DFT results

crystal	space group	case	functional	remark	result
WRu3Si2	P4/mmm	(101) surface, 11.0 Å film	HSE06	-	electronic DOS in a window of about ±0.2 eV centered on the Fermi energy 0.362 states/eV per atom
(11-20) GePbC surface	P-3m1, No. 164	5.8 Å slab	r2SCAN	doubtful	electronic DOS in a window of about ±0.2 eV centered on the Fermi energy 0.340 states/eV per atom
Pr2Fe2O3Se2	I4/mmm, No. 139	-	PBEsol+SOC	-	electronic DOS in a window of about ±0.2 eV centered on the Fermi energy 2.301 states/eV per atom; maximum local spin moment 3.008 Bohr magnetons; highest atom-resolved orbital moment m_L in absolute value 1.884 Bohr magnetons
Cd5SSe4	Immm, No. 71	-	PBEsol	-	electronic DOS in a window of about ±0.2 eV centered on the Fermi energy 0.296 states/eV per atom
Ba-La compound BaLa3	-	(11-20) surface slab, thickness ≈ 11 Å, Sr substituted for the outermost Ba	r2SCAN	-	electronic DOS in a window of about ±0.2 eV centered on the Fermi energy 1.542 states/eV per atom
Hf-Mo-Ru compound Hf5MoRu4	P4/mmm, No. 123	(101) facet, 12.6 Å slab	BEEF-vdW	-	electronic DOS in a window of about ±0.2 eV centered on the Fermi energy 0.599 states/eV per atom
Cu-Zn-Al compound Cu2ZnAl2	Pmmn, No. 59	(100) facet, 6.1 Å slab	r2SCAN	-	electronic DOS in a window of about ±0.2 eV centered on the Fermi energy 0.336 states/eV per atom
Sc-Ag-Al compound Sc2Ag2Al	Cmmm, No. 65	(100) facet, 8.8 Å slab	PBEsol	-	electronic DOS in a window of about ±0.2 eV centered on the Fermi energy 0.985 states/eV per atom